Simulation summary

According to PET-OMat-S (machine-learned potential), Mn4Ru8SbAs3 in #221 (uniaxial strain ε = -2.25% along [001]) has a strain-induced change in total energy of 4.111 meV atom⁻¹ and a uniaxial stress (tension positive) of -4.191 GPa.
According to r2SCAN, RuIrNi3Al5 in P4mm (+3% biaxial strain in the (001) plane, other dimensions held) (remark: doubtful) has a strain-induced change in total energy of 27.06 meV atom⁻¹.
At the optPBE-vdW level, Ge3As2Sb in C2/m (+3% biaxial strain in the (001) plane, other dimensions held) shows a strain-induced change in total energy of 12.71 meV atom⁻¹ and a mean in-plane normal stress in the tension-positive convention of 2.412 GPa.
According to spline MEAM (force field), Mo in #229 (-0.75% biaxial strain parallel to (111)) has a strain-induced change in total energy of 2.098 meV atom⁻¹ and a mean in-plane normal stress in the tension-positive convention of -2.839 GPa.
At the r2SCAN level, KTaO3 in Pm-3m (-1% biaxial strain in the (110) plane) shows a strain-induced change in total energy of 3.678 meV atom⁻¹ and a mean in-plane normal stress in the tension-positive convention of -4.409 GPa.
At the r2SCAN level, Au8Ag in I4/mmm (+1% uniaxial strain along [110], other dimensions held) (remark: doubtful: the k-mesh, or the interpolation on it, may be too coarse) shows a strain-induced change in total energy of 1.093 meV atom⁻¹ and a uniaxial stress (tension positive) of 1.954 GPa.
According to r²SCAN+D3(BJ), LiH2I in #11 (+1.5% biaxial strain parallel to (001), zero out-of-plane strain) has a strain-induced change in total energy of 0.161 meV atom⁻¹ and a mean in-plane normal stress in the tension-positive convention of 0.586 GPa.
At the Stillinger-Weber (force field) level, Hg2Zn3S5 (mercury zinc sulfide) in #160 (-3% strain along the [1-100] axis, no transverse cell relaxation) shows a strain-induced change in total energy of 7.707 meV atom⁻¹ and a uniaxial stress (tension positive) of -3.565 GPa.